First-principles data

At the r2SCAN on HSE06 geometries level, Hf<sub>Al</sub>-Hf<sub>Al</sub> in theta-Al<sub>2</sub>O<sub>3</sub> (charge +1, spin 1/2, on the Al site with 6 O at a mean 1.93 Å and the Al site with 6 O at a mean 1.93 Å, about Cs symmetry, nucleus: Al with 6 O at 1.84 to 2.01 Å, 3.01 Å from the atom with the most spin, mean of 2 alike) (remark: the isotropic part lacks core polarization) shows an isotropic ²⁷Al hyperfine coupling a of 12.1 MHz and an axial ²⁷Al hyperfine coupling b (A∥ = a + 2b) of 0.51 MHz.